SiMe3(NEt2) adsorbed on amorphous SiO2 with 2.1 OSiMe3 and 2.1 OH per nm² (0.69 intact molecules per nm²) was studied in r2SCAN+rVV10 (remark: one small patch, and a learned potential made the glass; the surface is metastable, as it has a lower form), where its E_def,surf equals 0.03 eV, its energy cost of distorting the adsorbate from its free geometry to its adsorbed geometry equals 0.02 eV, its interaction energy of adsorbate and substrate frozen in their adsorbed geometries equals -0.71 eV and its nonlocal dispersion component of E_ads equals -0.54 eV.

SiHMe(OEt)2 adsorbed on hydroxylated α-Al2O3(0001), with 15.3 bridging OH per nm² (coverage 0.73 per nm², intact) was studied in r2SCAN+rVV10, where its E_def,surf equals 0.05 eV, its energy cost of distorting the adsorbate from its free geometry to its adsorbed geometry equals 0.06 eV, its interaction energy of adsorbate and substrate frozen in their adsorbed geometries equals -1.17 eV and its nonlocal dispersion component of E_ads equals -0.52 eV.

AlMe2Cl adsorbed on Si(100)-(2×1), with one OH and one H on each dimer, and every OH on the same side of the row (0.85 intact molecules per nm²) was studied in r2SCAN+rVV10, where its E_def,surf equals 0.25 eV, its energy cost of distorting the adsorbate from its free geometry to its adsorbed geometry equals 0.36 eV, its interaction energy of adsorbate and substrate frozen in their adsorbed geometries equals -2.22 eV and its nonlocal dispersion component of E_ads equals -0.32 eV.

ZrCp(NMe2)3 adsorbed on β-Si3N4(0001) with 6.0 F and 6.0 NH per nm² (coverage 0.67 per nm², intact) was studied in r2SCAN+rVV10, where its E_def,surf equals 0.01 eV, its energy cost of distorting the adsorbate from its free geometry to its adsorbed geometry equals 0.03 eV, its interaction energy of adsorbate and substrate frozen in their adsorbed geometries equals -0.76 eV and its nonlocal dispersion component of E_ads equals -0.60 eV.